Calculated properties

wurtzite GaN (P63mc, no. 186), lithium-silicon pair (Li_{Ga}–Si_{Ga}), charge 0, Cs symmetry, local vibrational mode: the 3rd highest of 11 / DFT (r2SCAN) (remark: may lie within the host's longitudinal optical band) / isotope shift of the harmonic wavenumber (³⁰Si in place of ²⁸Si at the defect's Si) -5.5 cm-1
HfZrO4 (Pc), Al on Hf's site next to C on O's site, polar orthorhombic phase, Hf and Zr in alternate (001) planes, charge 0, at a 3-fold site of O, C1 symmetry, local vibrational mode: the highest of 2, shared by the defect's C and Al / DFT (r2SCAN) (remark: its lab check passed, but had no case like this) / isotope shift of the harmonic wavenumber (¹³C in place of ¹²C at the defect's C) -18.6 cm-1
3C-SiC (F-43m, no. 216), nitrogen interstitial defect (N_{i}), 3C polytype, charge 0, C2v symmetry, local vibrational mode: the highest of 4, mainly a stretch of C-N / DFT (r2SCAN) / isotope shift of the harmonic wavenumber (¹⁵N in place of ¹⁴N at the defect's N) -20.0 cm-1 / isotope shift of the harmonic wavenumber (¹³C in place of ¹²C at a C 1.39 Å from the defect's N) -26.9 cm-1
bixbyite In2O3 (Ia-3, no. 206), nitrogen-zinc pair (N_{O}–Zn_{In}), charge +4, C1 symmetry, local vibrational mode: the 4th highest of 4 found about its light atoms, in a phonon gap / DFT (r2SCAN) (remark: its lab check passed, but had no case like this; the defect has a further local mode, which wasn't calculated) / isotope shift of the harmonic wavenumber (¹⁵N in place of ¹⁴N at the defect's N) -1.2 cm-1
MgO (Fm-3m), B on Mg's site next to Ti on Mg's site, charge +1, C1 symmetry, local vibrational mode: the highest of 4, mainly a stretch of O-B / DFT (r2SCAN) (remark: its lab check passed, but had no case like this) / isotope shift of the harmonic wavenumber (¹⁰B in place of ¹¹B at the defect's B) 42.9 cm-1 / isotope shift of the harmonic wavenumber (¹⁸O in place of ¹⁶O at an O 1.39 Å from the defect's B) -11.0 cm-1
zincblende Si0.5Ge0.5, boron-vacancy pair (B_{Ge}–V_{Si}), an ordered alloy, charge 0, C3v symmetry, local vibrational mode: the highest of 3, 2-fold degenerate / DFT (r2SCAN) (remark: a nearby empty level may soften the modes too much; may depend on the cell's size and k-points) / isotope shift of the harmonic wavenumber (¹⁰B in place of ¹¹B at the defect's B) 26.5 cm-1
zincblende BAs, carbon-hydrogen pair (C_{As}–H_{i}), charge -1, C3v symmetry, local vibrational mode: the 3rd highest of 7 found about its light atoms, 2-fold degenerate / DFT (r2SCAN) (remark: further local modes may be missing) / isotope shift of the harmonic wavenumber (¹³C in place of ¹²C at the defect's C) -20.4 cm-1
HfSiO4 (I41/amd), B on Si's site next to Y on Hf's site, charge 0, Cs symmetry, local vibrational mode: the 2nd highest of 3 / DFT (r2SCAN) (remark: its lab check passed, but had no case like this; may lie within the host's longitudinal optical band) / isotope shift of the harmonic wavenumber (¹⁰B in place of ¹¹B at the defect's B) 27.4 cm-1
zincblende GaAs, boron-copper pair (B_{Ga}–Cu_{Ga}), charge -2, Cs symmetry, local vibrational mode: the 2nd highest of 3 / DFT (r2SCAN) / isotope shift of the harmonic wavenumber (¹⁰B in place of ¹¹B at the defect's B) 21.7 cm-1
rhombohedral perovskite AlLaO3, nitrogen-silicon pair (N_{O}–Si_{Al}), charge +4, C1 symmetry, local vibrational mode: the 4th highest of 5 found about its light atoms / DFT (r2SCAN) (remark: its lab check passed, but had no case like this) / isotope shift of the harmonic wavenumber (¹⁵N in place of ¹⁴N at the defect's N) -9.7 cm-1
ferroelectric orthorhombic HfO2, titanium-hydrogen pair (Ti_{Hf}–H_{i}), charge -3, C1 symmetry, local vibrational mode: the highest of 3 / DFT (r2SCAN) / isotope shift of the harmonic wavenumber (D in place of the defect's H) -446.3 cm-1 / harmonic H/D wavenumber ratio (D in place of the defect's H) 1.400
2H-WSe2 (P63/mmc, no. 194), rhenium-hydrogen pair (Re_{W}–H_{i}), 2H polytype, at the measured lattice, charge +1, C2v symmetry, local vibrational mode: the 3rd highest of 3 / DFT (r2SCAN) / isotope shift of the harmonic wavenumber (D in place of the defect's H) -246.1 cm-1 / harmonic H/D wavenumber ratio (D in place of the defect's H) 1.409